formula  symmetry  case  method  A_iso(¹³C) [MHz]  b(¹³C) (where A∥ = a + 2b) [MHz]  N↑ − N↓ in the atom's Voronoi cell [electrons]
4H-silicon carbide  P63mc, No. 186  vacant Si site (Va(Si)), 4H polytype, charge -3, spin 1/2, on the quasi-cubic site of Si, about Cs symmetry, nucleus: C with 4 Si at 1.88 to 1.91 Å, 2.91 Å from the atom with the most spin, mean of 2 alike  DD-PBE0 on HSE06 geometries  14.8  4.50  0.040